Formula	Space group	Case	Theory	Remark	Result
diamond (C)	-	substitutional Mo atom, spin-1/2 center with net charge -1 and nearly D2d geometry	hybrid DFT (HSE06)	-	N↑ − N↓ summed over all C atoms 0.28 electrons; N↑ − N↓ summed over all Mo atoms 0.72 electrons
4H-SiC	P63mc, No. 186	complex formed by Mg replacing Si and Sc replacing Si, 4H, charge state +1, S = 2, Si(h) and Si(k) sites, approx. Cs symmetry	hybrid DFT (HSE06)	the ground state is unsure	N↑ − N↓ summed over all C atoms 3.60 electrons; N↑ − N↓ summed over all Mg atoms 0.16 electrons; N↑ − N↓ summed over all Sc atoms 0.13 electrons; N↑ − N↓ summed over all Si atoms 0.11 electrons